## Na2CoPt2O6 (space group C2/m, No. 12)
r2SCAN+U results
electron mass parallel to the b-axis: 1.3 m₀
effective mass of electrons at an angle of 16° to the crystallographic a axis: 1.4 m₀
electron effective mass at 16° from the normal to the ab plane: 3.3 m₀

## SrAgSeF (space group P4/nmm, No. 129)
r2SCAN results
electron eff. mass (ab plane): 0.29 m₀
electron m* (∥ c): 0.42 m₀

## Mg2Mn3O7 (space group P-1)
r2SCAN+U results
electron mass 12° off the [11−1] direction: 1.0 m₀
effective electron mass at 25° to the a* axis: 1.7 m₀
electron mass 10° off the [011] direction: 1.9 m₀

## K3(B12H12)I (space group R-3m, No. 166)
r2SCAN results
electron eff. mass (ab plane): 0.41 m₀
electron m* (∥ c): 0.53 m₀

## CaPb2TeO6 (space group P21/c, No. 14)
r2SCAN results
electron mass parallel to the b-axis: 0.55 m₀
electron effective mass perpendicular to the ab plane: 0.60 m₀
electron effective mass along a: 0.68 m₀

## C10H9NO5S (space group P-1, No. 2)
r2SCAN+rVV10 results
electron mass 17° off the [1−10] direction: 4.6 m₀
electron mass 24° off the [110] direction: 6.5 m₀
electron effective mass at 14° from the normal to the ab plane: 21 m₀

## K2PbGeO4 (space group Pmn21)
r2SCAN results
electron effective mass along a: 0.66 m₀
electron mass parallel to the b-axis: 0.79 m₀
electron m* (∥ c): 0.98 m₀

## C18H12N2O4 (space group P-1, No. 2)
r2SCAN+rVV10 results
m_e* at 10° from b: 3.4 m₀
effective electron mass at 23° to the a* axis: 8.0 m₀
electron mass 5° off the [10−1] direction: 15 m₀

## SrLaAsSe (space group R3m, No. 160)
r2SCAN+rVV10 results
electron eff. mass (ab plane): 0.38 m₀
electron m* (∥ c): 0.36 m₀

## C7H11NNiO8 (space group P-1, No. 2)
r2SCAN+U+rVV10 results
effective mass of electrons at an angle of 9° to the crystallographic a axis: 1.6 m₀
m_e* at 10° from the (010) plane normal: 7.3 m₀
m_e* (6° from [001]): 46 m₀

## Sr2MnO4 (space group P21/c, No. 14)
r2SCAN+U results
electron effective mass along a: 1.5 m₀
electron mass parallel to the b-axis: 6.1 m₀

## C14H16O8S (space group P21, No. 4)
r2SCAN+rVV10 results
electron effective mass along a: 1.5 m₀
electron mass parallel to the b-axis: 28 m₀

## Cs2Pt3US6 (space group Fmmm)
r2SCAN+rVV10 results
electron effective mass along a: 1.1 m₀
electron m* (∥ c): 1.4 m₀
electron mass parallel to the b-axis: 18 m₀

## TlSrSeCl (space group R3m, No. 160)
r2SCAN+rVV10 results
electron eff. mass (ab plane): 0.32 m₀
electron m* (∥ c): 0.40 m₀

## K2PuSbS4 (space group P2/m, No. 10)
r2SCAN+rVV10 results
electron mass parallel to the b-axis: 3.2 m₀

## kurgantaite SrCaB5O9Cl·H2O
r2SCAN results
electron mass 11° off the [1−10] direction: 0.49 m₀
electron mass 18° off the [110] direction: 0.56 m₀
electron effective mass at 15° from the normal to the ab plane: 0.65 m₀

## HfTiRh2Bi2 (space group Pm, No. 6)
r2SCAN results
effective mass of electrons at an angle of 2° to the crystallographic a axis: 2.9 m₀
electron effective mass perpendicular to that direction: 2.4 m₀

## BaFe2(P2O7)F2 (space group Pmmn, No. 59)
r2SCAN+U results
electron effective mass along a: 7.7 m₀
electron mass parallel to the b-axis: 25 m₀
electron m* (∥ c): 40 m₀

## LiFeBO3 (space group P1, No. 1)
r2SCAN+U results
effective electron mass at 17° to the a* axis: 0.57 m₀
electron effective mass at 8° from the normal to the ab plane: 1.0 m₀
m_e* at 17° from b: 1.4 m₀

## SnI2 (space group C2/m, No. 12)
r2SCAN+rVV10 results
electron mass parallel to the b-axis: 0.26 m₀
electron mass 15° off the [10−1] direction: 0.50 m₀
electron effective mass at 22° from the normal to the ab plane: 0.83 m₀

## KPd2S3 (space group R-3m, No. 166)
r2SCAN results
electron eff. mass (ab plane): 0.40 m₀
electron m* (∥ c): 0.95 m₀

## CaMo2O(PO4)2 (space group Pnma)
r2SCAN+U results
electron mass parallel to the b-axis: 0.80 m₀
electron m* (∥ c): 13 m₀

## TlMnIO6 (space group P312, No. 149)
r2SCAN results
electron eff. mass (ab plane): 1.8 m₀
electron m* (∥ c): 5.2 m₀

## HfZrO4 (space group P21, No. 4)
r2SCAN results
electron mass parallel to the b-axis: 1.7 m₀
effective mass of electrons at an angle of 21° to the crystallographic a axis: 2.8 m₀
electron effective mass at 21° from the normal to the ab plane: 4.4 m₀